Simulation summary

Y3Au4Sn4 [Immm] / r²SCAN / principal component of the electric field gradient at the gold site: -8.72 ×10²¹ V/m² / electric field gradient asymmetry η at the gold nucleus: 0.55 / Au NQCC (absolute value): 115 MHz / highest Au NQR frequency: 60.5 MHz
Sn(SO3)2 [P2_1/c], Sb substituting for Sn / r2SCAN with HSE06 band edges / 0–0 transition energy for electron capture starting from charge state 0: 2.28 eV / lattice relaxation energy for electron capture by the 0 charge state: 1.36 eV / mean phonon energy Eph for capture of an electron by the 0 charge state: 75 meV / classical nonradiative multiphonon (NMP) barrier for electron capture in charge state 0: 0.16 eV / emission maximum assuming radiative electron capture by a center of charge 0: 0.92 eV / photoluminescence linewidth at 300 K for recombination of a conduction-band electron with the defect in charge state 0: 0.79 eV
SrCa3Ir [C2/m] / r²SCAN / principal component of the electric field gradient at the iridium site: -10.6 ×10²¹ V/m² / electric field gradient asymmetry η at the iridium nucleus: 0.08
V2MoTe6 [C2/m] / r2SCAN with spin–orbit coupling / magnetocrystalline anisotropy constant: 0.73 MJ/m³ / magnetocrystalline anisotropy energy: 0.53 meV per magnetic atom
Ti3Ta3Ir2 [R32] / r²SCAN / principal component of the electric field gradient at the iridium site: -0.86 ×10²¹ V/m² / electric field gradient asymmetry η at the iridium nucleus: 0.00 / Ir NQCC (absolute value): 17.0 MHz / highest Ir NQR frequency: 8.48 MHz
Sr2ScWO6 [P2_1/c] / r2SCAN+U shifted to the HSE06 gap / direct optical absorption coefficient α at λ = 589 nm: 13 per μm
Fe2(C2O4)(HPO4)2·2H2O [P-1] / r2SCAN with spin–orbit coupling / magnetocrystalline anisotropy constant: 0.056 MJ/m³ / magnetocrystalline anisotropy energy: 0.046 meV per magnetic atom
Bi4Si3O12(110) (I-43d)/Y2O3(110) (Ia-3) / r2SCAN+rVV10 with HSE06 band edges (remark: this method missed its lab check) / conduction band offset (film relative to the substrate): -1.15 eV